Crystal	Symmetry	Theory	Remark	Carrier thermal conductivity at room temperature according to the Wiedemann–Franz law [W/m-K]	B/G	Longitudinal wave speed c_L [km/s]	v_t [km/s]	Debye velocity [km/s]	Debye temperature θ_D [K]	Minimum phonon thermal conductivity [W/m-K]
In2Mg6N	P4/mmm	r2SCAN	metallic, and in good metals electrons carry most of the heat	56	1.62	5.28	3.07	3.41	380	0.89
Ga5Rh	I4/mcm	r2SCAN	metallic, and in good metals electrons carry most of the heat	11	3.00	4.32	2.08	2.33	272	0.72